Calculated properties

Crystal & Case & Method & Remark & Result \\
\hline
aqueous cleavage of the Si-O bond of Si(OH)3-OH by water (helped by H3PO4) & associative attack at 1 molar etchant, with 3 more water molecules included explicitly & ωB97M-V/C-PCM//B3LYP-D4 & this method missed its lab check; the change with temperature is unreliable & log10 of the Eyring rate per bond in s⁻¹ (80 °C, 1 mol/L of etchant) -2.9; log10 of the Eyring rate per bond in s⁻¹ (160 °C, 1 mol/L of etchant) -2.1 \\
β-Si3N4(0001) with 6.0 OH/nm² and 6.0 NH/nm² & butanethiol adsorbed, slab cell with a surface area of 1.50 nm² & rev-vdW-DF2//r2SCAN+rVV10 & not checked against measurements; the slab has a lower form & molecular adsorption energy (negative if bound) -0.54 eV \\